DFT results

Compound & Space group & measured & Functional & Remark & Formation energy from the elements [eV per atom] \\
\hline
Cs$_6$ZnSnSe$_6$ & Cm & - & GGA-PBEsol & - & -1.0 \\
MnFe$_2$Co$_3$ & Cmmm & - & GGA-PBE & - & -0.1 \\
CoNi$_2$Si$_6$ & Immm & - & PET-OMat-S (machine-learned potential) & - & -0.4 \\
HgZnSiS$_4$ & I$\bar{4}$ & - & MS2 & doubtful: it includes the strain energy of another functional's geometry & -0.6 \\
Bi$_2$YAlO$_6$ & P4/mmm & - & GGA-PBE & doubtful: it includes the strain energy of another functional's geometry & -1.7 \\
ordered In$_{0.5}$Ga$_{0.5}$AlS$_3$ & Cm & - & r²SCAN & doubtful: it includes the strain energy of another functional's geometry & -1.0 \\
WCoNi$_2$ & F$\bar{4}$3m & - & SevenNet-l3i5 (machine-learned potential) & - & 0.0 \\
Au$_2$InSn$_2$Sb & P$\bar{4}$m2 & - & MACE-MPA-0 (machine-learned potential) & - & -0.1 \\
LuAgSSe & I4$_1$md & - & DFT-LDA & doubtful: it includes the strain energy of another functional's geometry & -1.2 \\
VSe (vanadium(II) selenide) & Cmcm & - & r²SCAN & - & -1.1 \\
clausthalite (lead monoselenide) & - & formation enthalpy = -103 kJ/mol (cubic) & DFT-LDA & - & -0.5 \\
ordered Mg$_{0.75}$Hg$_{0.25}$S & P3m1 & - & GGA-PBE & doubtful: it includes the strain energy of another functional's geometry & -1.1 \\
ordered NiGe$_{0.5}$Si$_{0.5}$ & Pm & - & GGA-PBEsol & doubtful: it includes the strain energy of another functional's geometry & -0.4 \\
SnZr2CGe2 & I-4m2 & - & r²SCAN & doubtful: it includes the strain energy of another functional's geometry & -0.1 \\
SnHgSTe & R3m & - & SCAN & doubtful: it includes the strain energy of another functional's geometry & -0.1 \\
Cu3Au-type TiZn$_3$ & - & - & MACE-MPA-0 (machine-learned potential) & - & -0.2 \\